Formula, Symmetry, Case, Functional, Remark, Principal ¹⁷O hyperfine value (smallest in size) [MHz], Principal ¹⁷O hyperfine value (middle in size) [MHz], Principal ¹⁷O hyperfine value (largest in size) [MHz], Core-polarization part of the isotropic ¹⁷O hyperfine coupling [MHz]
o-hafnium oxide, Pca2_1, "Vac_{O}–C_{O}, charge +3, spin 1/2, on the O site with 3 Hf at a mean 2.10 Å and the O site with 4 Hf at a mean 2.18 Å, about C1 symmetry, nucleus: O with 3 Hf at 2.03 to 2.14 Å, 2.66 Å from the atom with the most spin", HSE06 hybrid DFT, the electron may be partly the host's own, -10.7, -10.9, -26.8, 3.94